CCCC_ads on ruthenium (0001) / rev-vdW-DF2 / q_Bader(ads): -1.23 e / adsorption-induced work function shift Δφ for a surface area of 1.02 nm² per adsorbate: -0.02 eV / maximum harmonic vibrational wavenumber of the adsorbate: 1611 1/cm